ordered Cd₀.₇₅Zn₀.₂₅Se in P3m1, No. 156
functional: PBEsol
formation energy: -0.6 eV per atom

ordered In₀.₅Ga₀.₅P in P3m1, No. 156
functional: HSE06+D3(BJ)
calculated widest gap near the Fermi level: 1.596 eV
calculated gap between filled and empty levels: 1.596 eV
measured: In0.5Ga0.5P (phase not stated): band gap 1.8 eV

rock-salt CNb in Fm3̄m, No. 225, (001) facet, film thickness 9.0 Å
functional: PBE
work function: 3.6 eV
measured: CNb (Fm-3m): work function 4.02 eV (298 K)

ordered TiSe₀.₅S₀.₅ in Imm2, No. 44, Te_Se, 25% Te-doped
functional: PBEsol
density of states within about 0.4 eV of the Fermi level: 0.359 states/eV per atom

diamond cubic Si, (001) facet, hydrogen-terminated film, 5.4 Å thick
functional: HSE06@PBE
calculated band gap: 2.7 eV
measured: bulk Si (Fd-3m): band gap 1.17 eV (indirect)

In₂GaAl₂As₅ (indium gallium aluminum arsenide) in Cm, No. 8, neutral As_Al (site 1 of 2), cell size N_atoms = 30
functional: PBEsol
mean outward shift of the defect site's first shell of neighbours: 0.115 Å
largest shift of a host atom: 0.152 Å

intermetallic GdCo₄Ni in Cmmm, No. 65
functional: PBEsol
mean distance from Co to its 6 nearest neighbours: 2.383 Å

ordered SnS₀.₅Se₀.₅ in P2₁/m, No. 11
functional: PBE+rVV10L
volume: 26 Å³ per atom